Calculated properties

PBE gives Pb substituting for Mo in Mo (space group Im-3m) (1 in 32) (remark: doubtful: it includes the strain energy of another functional's geometry) a substitution energy of 2.3 eV.
SevenNet-0 (machine-learned potential) predicts that Hf2Ti2NbC2N3 (space group Imm2) has a S-wave velocity of the polycrystalline material of 3.763 km s⁻¹ and a Debye characteristic temperature from elastic data of 561.7 K.
r2SCAN+rVV10 predicts that Se_S (site 4 of 4) in 6R-TaS2 (1 in every 16 substituted) has a N(E) within ~0.4 eV of E_F of 0.461 states/eV per atom.
r2SCAN predicts that Cd_Ga in ordered Mo3Ga0.5Al0.5 (space group Pm-3) (1 in every 4 substituted) has a N(E) within ~0.4 eV of E_F of 0.411 states/eV per atom.
PBE gives P_Si (site 2 of 5) in ordered Si2.5Ge0.5C2 (space group Cm) (1 in every 15 substituted) a length of lattice vector a of 10.82 Å, a cell length b of 3.169 Å, a unit-cell parameter c of 8.054 Å, a mean distance between the dopant and its 3 nearest neighbours of 1.852 Å and a ΔV_atom/V_atom of -0.487 %.
PBEsol predicts that SnO2 (0001) (space group P3121) (8.3 Å thick) has a computed smallest direct gap of 1.811 eV. When bulk SnO2 (rutile, P42/mnm) is measured, the band gap is 3.7 eV.
PET-OMat-S (machine-learned potential) gives Sn2Si5C5 (space group Cm) a formation energy of 0.6 eV atom⁻¹.
r2SCAN gives neutral H_i in IrO2 (space group P42/mnm) (24-atom supercell) a largest host-atom relaxation distance of 0.288 Å.
HSE06@PBE gives the (110) surface of LiI (space group Fm-3m) (4.3 Å film) an electron affinity of 2.0 eV. Measurements on LiI (Fm-3m) find an electron affinity of 1.4 eV.
r2SCAN gives SrAg2 (110) (space group Imma) (4.0 Å thick) a WF of 2.8 eV.
PBE+D3(BJ) gives a sheet of InGaSSe (space group R3m) (4 layers) (remark: doubtful) an ionization potential (IP) of 5.6 eV.
PBE0@PBE predicts that Ga2AlP2As (11-20) (space group P3m1) (9.8 Å thick) has an ionization potential (IP) of 6.1 eV.
PBE gives Al_In in body-centered tetragonal In (1 in every 27 substituted) (remark: doubtful: it includes the strain energy of another functional's geometry) a substitution energy of 0.5 eV.
r2SCAN predicts that TiWO5 (space group Pmn21) has a computed electronic band gap of 1.5 eV.
LDA gives ordered PtGe0.5Si0.5 (010) (space group Pmc21) (17.9 Å thick) a surface energy per unit area of 2.1 J/m^2.
PET-OMat-S+D3(BJ) (machine-learned potential) gives Na_Mg in ilmenite MgSnO3 (1 in every 8 substituted) a substitution energy of 3.6 eV.
SevenNet-0 (machine-learned potential) predicts that neutral Va_N in TiN (space group Immm) (32-atom supercell at +1% equibiaxial strain parallel to (110), N-rich growth conditions) has an E_f of 2.7 eV.
PBE+rVV10L predicts that a 2D sheet of NbSeTe (space group P-3m1) (2L) has a N(E) within ~0.2 eV of E_F of 0.992 states/eV per atom.
PBE predicts that L12 NbRu3 (111) (9.0 Å thick) has a N(E) within ~0.2 eV of E_F of 1.062 states/eV per atom.
PBE gives ordered In0.5Ga0.5P0.5Sb0.5 (11-20) (space group P3m1) (6.3 Å thick) an electron affinity of 4.4 eV.
MEAM (force field) predicts that Cu (110) (space group Fm-3m) (14.2 Å thick) has a surface energy per unit area of 1.4 J/m^2. When Cu (Fm-3m) is measured, the mean surface energy is 1.65 J/m² (solid-vapour).
AM05 gives neutral Va_In in inverse perovskite La3InN (40-atom supercell) a N(E) within ~0.4 eV of E_F of 0.713 states/eV per atom.
LDA predicts that neutral Va_Ga (next to 1 Ga and 3 Se) in a sheet of ordered GaSe0.5S0.5 (36-atom supercell) (remark: doubtful: the moment doesn't fit the electron count, so bands are partly filled on this k-mesh) has a total spin moment m_s of the cell of 0.888 Bohr magnetons and a largest atomic spin magnetic moment of 0.276 Bohr magnetons.
WC gives Ca2Au2Pb (100) (space group P4/mbm) (4.0 Å thick) (remark: doubtful: it includes the strain energy of another functional's geometry) a surface energy per unit area of 0.9 J/m^2.